crystal, symmetry, case, method, remark, result
WTa4C5, I4/m, "+4.5% uniaxial deformation along [001], cell otherwise fixed", LDA (VWN), -, density of electronic states g(E) within roughly 0.2 eV on either side of the Fermi level 0.379 states/eV per atom
ZnTiCo6C2, P4/mmm, -, PBE, doubtful, density of electronic states g(E) within roughly 0.2 eV on either side of the Fermi level 0.398 states/eV per atom
β-brass (ZnCu), Pm-3m, -, PBEsol, -, density of electronic states g(E) within roughly 0.2 eV on either side of the Fermi level 0.254 states/eV per atom; average band velocity magnitude at EF 12.75 10⁵ m/s
Mn2SeTe, P-6m2, -, AM05, doubtful, density of electronic states g(E) within roughly 0.2 eV on either side of the Fermi level 0.228 states/eV per atom
CdAu6Li, P4/mmm, -, LAK, -, density of electronic states g(E) within roughly 0.2 eV on either side of the Fermi level 0.280 states/eV per atom
ZrHf4CN4, R3m, -2% isotropic strain within the (0001) plane, LDA, -, density of electronic states g(E) within roughly 0.2 eV on either side of the Fermi level 0.290 states/eV per atom
CuGe2ZrO5, P3m1, -, LDA (VWN), -, density of electronic states g(E) within roughly 0.2 eV on either side of the Fermi level 0.236 states/eV per atom
TaTiC2, Pmmn, -, WC, -, density of electronic states g(E) within roughly 0.2 eV on either side of the Fermi level 0.304 states/eV per atom
NiZnSe2, R-3m, -2.4% biaxial strain in the (0001) plane, r2SCAN, -, density of electronic states g(E) within roughly 0.2 eV on either side of the Fermi level 0.594 states/eV per atom; average band velocity magnitude at EF 5.050 10⁵ m/s; energy difference ΔE with respect to the unstrained lattice 9.780 meV/atom; average in-plane stress (tensile positive) -4.016 GPa
Zr2Hf3Si4N, R3m, -, vdW-DF, -, density of electronic states g(E) within roughly 0.2 eV on either side of the Fermi level 0.434 states/eV per atom
CuAl, R-3m, -, r2SCAN, -, density of electronic states g(E) within roughly 0.2 eV on either side of the Fermi level 0.309 states/eV per atom; average band velocity magnitude at EF 9.379 10⁵ m/s
TiRu2Al, P4/mmm, -, r2SCAN, -, density of electronic states g(E) within roughly 0.2 eV on either side of the Fermi level 0.607 states/eV per atom; average band velocity magnitude at EF 3.889 10⁵ m/s
TaSi3C4, P3m1, -, PBE+SOC, -, density of electronic states g(E) within roughly 0.2 eV on either side of the Fermi level 0.339 states/eV per atom
MoTaTe4, P2/m, -, r2SCAN+rVV10, -, density of electronic states g(E) within roughly 0.2 eV on either side of the Fermi level 0.519 states/eV per atom
NiPt3Si4, Pm, -, r2SCAN, -, density of electronic states g(E) within roughly 0.2 eV on either side of the Fermi level 0.246 states/eV per atom
WTiO4, Cmmm, +2.4% uniaxial strain along [100], PBE, -, density of electronic states g(E) within roughly 0.2 eV on either side of the Fermi level 0.639 states/eV per atom; energy difference ΔE with respect to the unstrained lattice 9.045 meV/atom; tension-positive uniaxial stress 11.05 GPa